Simulation summary

TiCl4* + AlCl2* -> AlCl3* + TiCl3* on γ-TiAl(110) with Al termination / RPBE//rev-vdW-DF2 / activation barrier with respect to the separately adsorbed reactants: 0.46 eV
ionizing electron–Al(NCO)3 collision in the gas phase that yields the Al(NCO)2 cation, a neutral NCO fragment and 2 free electrons / r²SCAN-D4//ωB97X-D3(BJ) (remark: not checked against measurements) / thermochemical onset at 0 K: 12.86 eV
pair of neutral Ar and Xe atoms in vacuum, most stable electronic state found, E = 0 for the dissociated atoms / scalar-relativistic Hartree-Fock (remark: the same calculation in r2SCAN missed its lab check on noble gases' repulsion below 80 eV) / potential energy of interaction with the atoms 1.2 Å apart: 98.97 eV / potential energy of interaction with the atoms 1.3 Å apart: 71.10 eV / potential energy of interaction with the atoms 1.4 Å apart: 51.60 eV / potential energy of interaction with the atoms 1.5 Å apart: 38.44 eV / potential energy of interaction with the atoms 1.6 Å apart: 29.27 eV / potential energy of interaction with the atoms 1.8 Å apart: 17.30 eV
amorphous SiO2 with a methylated surface, used as a model of SiOCH, having 2.8 Si-CH3 and 1.4 OH per square nanometer, tris(acetylacetonato)ruthenium adsorbed on a full inhibitor layer of bis(dimethylamino)dimethylsilane (bound by SiMe2(NMe2)2 + H* → SiC4H12N* + C2H7N; 0.7 per nm²), in-plane cell area 1.45 nm² / r²SCAN+rVV10 (remark: not checked against measurements; crowded by its periodic images; one patch of a glass that a learned potential made; the slab may have a lower form) / adsorption energy of the intact molecule, negative when bound: -1.05 eV
the aqueous cleavage of the Si-O bond of Si(OSiH3)(OH)2-OH (a cluster model of SiO2) by HF, 3 further explicit waters, etchant at 1 mol/L, associative path / r²SCAN-D4/SMD//B3LYP-D4 (remark: this method missed its lab check) / G(reactant complex) − G(separated reactants) at 25 °C: 10.7 kJ/mol / ΔG‡(TS1) relative to separated reactants (Si–F formation + 2 H transfers, 25 °C): 47.3 kJ/mol / free energy of intermediate 1 (adduct) at 25 °C with respect to the separated reactants: 33.7 kJ/mol / G_rel of the 2nd TS (H transfer, 25 °C, reference: reactants at infinite separation): 38.9 kJ/mol / Gibbs free energy change from the separated reactants to the second intermediate, an adduct, at 25 °C: 15.3 kJ/mol / ΔG(INT3, adduct) vs. separated reactants at 25 °C: 17.1 kJ/mol
the gas-phase protolysis Rh(cod)Cp + HCl → Rh(cod)Cl + CpH, cod: 1,5-cyclooctadiene / PBE0-D3(BJ)//ωB97X-D3(BJ) (remark: the same calculation in ωB97M-V missed its lab check on activation energies; the saddle lies below the separated products) / enthalpic barrier at 298 K from infinitely separated reactants along the singlet reaction path: 70.6 kJ/mol
amorphous SiOCN with 11% H (modelled as Si40O40N18C10H14), one CH4 molecule, at one cell's bottleneck, in a ring of 11 Si, 2 C, 2 N and 7 O atoms, centred 2.29 Å from the nearest atom of the undisturbed glass, closest contact H to H 1.88 Å, at the transition state / r²SCAN+rVV10 (remark: the glass is a bond-switching model) / 7th highest harmonic vibrational wavenumber of the guest in the rigid glass: 1350 cm⁻¹ / 8th highest harmonic vibrational wavenumber of the guest in the rigid glass: 1330 cm⁻¹ / 9th highest harmonic vibrational wavenumber of the guest in the rigid glass: 1320 cm⁻¹ / 10th highest harmonic vibrational wavenumber of the guest in the rigid glass: 530 cm⁻¹ / 11th highest harmonic vibrational wavenumber of the guest in the rigid glass: 330 cm⁻¹ / 12th highest harmonic vibrational wavenumber of the guest in the rigid glass: 260 cm⁻¹
the second transition state in the aqueous cleavage of the Sn-O bond of Sn(OH)3-OSn(OH)3 (a cluster model of SnO2) by HF2⁻, 3 further explicit waters, etchant at 1 mol/L, a path on which the metal first binds the new group; at this point: Sn-F forms and H transfer / B3LYP-D4/C-PCM / interatomic distance r(Sn-O) for the bond to the departing group: 2.141 angstrom / absolute value of the imaginary frequency: 72 cm⁻¹ / Sn···F distance for the bond being formed: 2.866 angstrom / angle between the incoming and leaving groups at the reaction center: 87 deg
TiN(100) (clean surface), surface Ti atom (bonded to 5 N, and to F of the adsorbate; 0.1 Å below the adsorbate-free surface's top heavy atom) beside reacted hexafluoroacetylacetone (enol) (split into C5H2F5O2 (on Ti) and F (on Ti)), coverage 0.86 × 10¹⁴ cm⁻² / r²SCAN ΔSCF on r²SCAN+rVV10 geometries (remark: its lab check passed, but had no case like this; its calibration, in a metal, may not carry over; other products may be lower) / Ti 2p3/2 XPS peak position on a Fermi-referenced binding-energy scale calibrated with one measured line: 454.87 eV
cation-deficient wurtzite GaN with 2.08% of cation sites vacant to compensate O on 6.25% of anion sites, no applied stress, Ga47N45O3 supercell, polarization reversed uniformly by way of the layered hexagonal phase / r²SCAN+rVV10 / volume per cation site at the transition state: 22.09 Å^3 / c/a ratio at the saddle point: 1.415 / calculated band-gap energy (at the transition state): 1.97 eV
monoclinic (P21/c) Hf0.5Zr0.5O2 with Lu on 6.25% of the cation sites and compensating vacancies on 1.56% of the O sites, clamped to the polar phase's (001) plane at +2% biaxial strain, in its own lowest orientation, one quasi-random Hf15Zr15Lu2O63 cell / r²SCAN+rVV10 / Q_Bader(Lu), mean: 2.20 e / Q_Bader(Hf), mean: 2.72 e / Q_Bader(Zr), mean: 2.68 e / Q_Bader(O), mean: -1.36 e
pair of neutral Ag and Te atoms in vacuum, interaction energy as a fraction of the bare internuclear repulsion, lowest state identified / scalar-relativistic r²SCAN (remark: not checked against measurements) / screening function of the repulsive pair potential at 0.8 Å: 0.0155 / screening function of the repulsive pair potential at 0.9 Å: 0.0111 / screening function of the repulsive pair potential at 1 Å: 0.00790 / screening function of the repulsive pair potential at 1.1 Å: 0.00554 / screening function of the repulsive pair potential at 1.2 Å: 0.00385 / screening function of the repulsive pair potential at 1.3 Å: 0.00267